First-principles data

We ran transition-state theory on r2SCAN+rVV10 on the reaction HfCp(OMe)3 → C8H13HfO3* + H* (by C-H scission; HfCp(OMe)3 = (cyclopentadienyl)trimethoxohafnium) at a full inhibitor layer of butanethiol (bound by BuSH → C4H9S* + ½ H2; 6.1 per nm²), less one molecule per cell, on clean (110) facet of W (1.48 nm² periodic slab, gas held at 10 Pa) (remark: not checked against measurements; an unconfirmed saddle; the inhibitors move aside, over an unknown barrier; the reference layer relaxed to a lower form; with estimated vibrations) and found that its kB T² d ln k/dT for the reaction from the adsorbed state at 250 °C is 1.69 eV, its log10 of the frequency factor for reaction of the adsorbed molecule in s⁻¹ at 250 °C is 7.1, its log10 of the rate constant from the adsorbed state in s⁻¹ at 250 °C is -9.2, its log10 of the back-reaction rate constant in s⁻¹ at 250 °C is 4.2 and its log10 of the reactive sticking probability at 250 °C is -21.6.
When the reaction [C2H4S2]H* + Ru(EtCp)2 → [C2H4S2]Ru(EtCp)* + EtCpH (Ru(EtCp)2 = bis(ethylcyclopentadienyl)ruthenium) at a full inhibitor layer of 1,2-ethanedithiol (bound by ethanedithiol → C2H5S2* + ½ H2; 6.1 per nm²), less one molecule per cell, on bare Cu(111) (1.48 nm² cell, gas at 10 Pa) is calculated with transition-state theory on r2SCAN+rVV10 (remark: not checked against measurements; a higher saddle may lie on the way; an unconfirmed saddle; the reference layer relaxed to a lower form; with estimated vibrations), the kB T² d ln k/dT for the reaction from the adsorbed state at 250 °C is 1.28 eV, the log10 of the frequency factor for reaction of the adsorbed molecule in s⁻¹ at 250 °C is 13.9, the log10 of the rate constant from the adsorbed state in s⁻¹ at 250 °C is 1.6, the log10 of the back-reaction rate constant in s⁻¹ at 250 °C is 2.1 and the log10 of the site-normalised forward rate (s⁻¹) at 250 °C, reverse step neglected is -5.6.
When the reaction Si(nPr)(OMe)3 → C6H15O3Si* + H* (by C-H scission, on the surface's metal atoms; Si(nPr)(OMe)3 = trimethoxy(propyl)silane) on bare cubic TaN(100), distorted (1.54 nm² periodic slab, gas held at 10 Pa) is calculated with transition-state theory on rev-vdW-DF2//r2SCAN+rVV10 (remark: this method missed its lab check on sticking probabilities; a structure isn't fully relaxed; its electronic state is in doubt; the ideal slab's distortion is peculiar to this cell), the kB T² d ln k/dT for the reaction from the adsorbed state at 250 °C is 1.12 eV, the log10 of the rate constant from the adsorbed state in s⁻¹ at 250 °C is 0.9, the log10 of the back-reaction rate constant in s⁻¹ at 250 °C is -0.2 and the log10 of the reactive sticking probability at 250 °C is 0.0.
We ran transition-state theory on r2SCAN+rVV10 on the reaction O-H* + Ru(tmm)(CO)3 → O-Ru(CO)3(tmm·H)* (Ru(tmm)(CO)3 = tricarbonyl(trimethylenemethane)ruthenium) on (101) surface of α-cristobalite SiO2 with 4.9 single Si-OH groups per nm² (1.63 nm² periodic slab, gas held at 10 Pa) (remark: this method missed its lab check on sticking probabilities; the saddle may be that of another motion) and found that its kB T² d ln k/dT for the reaction from the adsorbed state at 250 °C is 1.04 eV, its log10 of the frequency factor for reaction of the adsorbed molecule in s⁻¹ at 250 °C is 11.6, its log10 of the rate constant from the adsorbed state in s⁻¹ at 250 °C is 1.5, its log10 of the back-reaction rate constant in s⁻¹ at 250 °C is 1.7 and its log10 of the site-normalised forward rate (s⁻¹) at 250 °C, reverse step neglected is -6.4.
When the reaction C4H12NSi* + H2 → C4H13NSi + H* at a full inhibitor layer of bis(dimethylamino)dimethylsilane (bound by SiMe2(NMe2)2 + H* → SiC4H12N* + C2H7N; 2.0 per nm²) on amorphous MoO3, OH coverage 4.1 nm⁻² (native MoOx model) (1.46 nm² periodic slab, gas held at 10 Pa) is calculated with transition-state theory on HSE06-D3(BJ)//r2SCAN+rVV10 (remark: r2SCAN+rVV10 missed its lab check on layers' densities and losses; from a constrained structure, not a true saddle; one patch of a glass that a learned potential made; with estimated vibrations), the kB T² d ln k/dT for the reaction from the adsorbed state at 250 °C is 1.89 eV, the log10 of the rate constant from the adsorbed state in s⁻¹ at 250 °C is -6.1 and the log10 of the reactive sticking probability at 250 °C is -18.7.
When the reaction O-[C3H9Si]* + Hf(NMe2)4 → O-Hf(NMe2)3* + [C3H9Si]NMe2 (Hf(NMe2)4 = tetrakis(dimethylamido)hafnium) at a full inhibitor layer of (dimethylamino)trimethylsilane (bound by SiMe3(NMe2) + H* → SiC3H9* + C2H7N; 3.1 per nm²) on m-HfO2(-111) with surface hydroxyls present as bridging OH (2.3 nm⁻²) and terminal OH (2.3 nm⁻²) (1.31 nm² periodic slab, gas held at 10 Pa) is calculated with transition-state theory on rev-vdW-DF2//r2SCAN+rVV10 (remark: not checked against measurements; from a constrained structure, not a true saddle; with estimated vibrations), the kB T² d ln k/dT for the reaction from the adsorbed state at 250 °C is 3.70 eV, the log10 of the rate constant from the adsorbed state in s⁻¹ at 250 °C is -29.1 and the log10 of the reactive sticking probability at 250 °C is -43.7.
We ran transition-state theory on r2SCAN+rVV10 on the reaction TiI4 → TiI3* + I* at a full inhibitor layer of butanethiol (bound by BuSH → C4H9S* + ½ H2; 5.6 per nm²) on clean TiN(100) surface (1.78 nm² periodic slab, gas held at 10 Pa) (remark: not checked against measurements; from a constrained structure, not a true saddle; its electronic state is in doubt; the inhibitors move aside, over an unknown barrier; the reference layer relaxed to a lower form; with estimated vibrations) and found that its kB T² d ln k/dT for the reaction from the adsorbed state at 400 °C is 3.38 eV, its log10 of the frequency factor for reaction of the adsorbed molecule in s⁻¹ at 400 °C is 12.3, its log10 of the rate constant from the adsorbed state in s⁻¹ at 400 °C is -13.0 and its log10 of the reactive sticking probability at 400 °C is -28.0.
We ran transition-state theory on optB88-vdW//r2SCAN+rVV10 on the reaction C4H11O3Si* + H2 → Si(nBu)(OH)3 + H* at a full inhibitor layer of butyltrihydroxysilane (bound by Si(nBu)(OH)3 + OH* → SiC4H11O3* + H2O; 3.6 per nm²) on amorphous Al2O3 with 7.2×10¹⁴ OH/cm² (1.11 nm² periodic slab, gas held at 10 Pa) (remark: r2SCAN+rVV10 missed its lab check on layers' densities and losses; one patch of a glass that a learned potential made; the slab has a lower form) and found that its kB T² d ln k/dT for the reaction from the adsorbed state at 250 °C is 2.25 eV, its log10 of the rate constant from the adsorbed state in s⁻¹ at 250 °C is -12.8, its log10 of the back-reaction rate constant in s⁻¹ at 250 °C is 7.6, its Arrhenius activation energy of the gaseous product's desorption step, 250 °C is 1.39 eV, its log10 of the first-order rate constant for desorption of the gaseous product in s⁻¹ at 250 °C is 7.1 and its log10 of the reactive sticking probability at 250 °C is -26.0.
When the reaction [C5H6O2]H* + TiCl4 → [C5H6O2]TiCl3* + HCl at a full inhibitor layer of acetylacetone (enol) (bound by Hacac → C5H7O2* + ½ H2; 2.5 per nm²) on clean (0001) facet of Ru (1.57 nm² periodic slab, gas held at 10 Pa) is calculated with transition-state theory on optB88-vdW//r2SCAN+rVV10 (remark: not checked against measurements; from a constrained structure, not a true saddle; the top may be a constrained point on the way into the layer; with estimated vibrations), the kB T² d ln k/dT for the reaction from the adsorbed state at 250 °C is 0.19 eV and the log10 of the rate constant from the adsorbed state in s⁻¹ at 250 °C is 10.3.
When the reaction MoOCl(μ-O)* + H2 → MoHCl(OH)(μ-O)* on Si(100)-(2×1), with one H on each dimer atom, carrying the product of Si-H* + MoO2Cl2 → Si-MoO2Cl* + HCl (with one of its O inserted into a bond of the surface) (1.18 nm² periodic slab, gas held at 10 Pa) is calculated with transition-state theory on HSE06-D3(BJ)//r2SCAN+rVV10 (remark: not checked against measurements; a barrierless path may exist; a spin crossing wasn't calculated; its electronic state is in doubt; the path was followed in a higher electronic state; the precursor's own reaction is doubtful), the kB T² d ln k/dT for the reaction from the adsorbed state at 250 °C is 1.05 eV and the log10 of the rate constant from the adsorbed state in s⁻¹ at 250 °C is 3.0.